First-principles data

Formula	Symmetry	Case	Method	Mean density of states in a window of roughly ±0.4 eV centred on E_F [states/eV per atom]
BiPd₄Pt	#12	Pb_{Bi}, 1 in 6	HSE06	0.506
CrWB	#62	neutral Cr_{W}, 24-atom cell	r²SCAN	0.644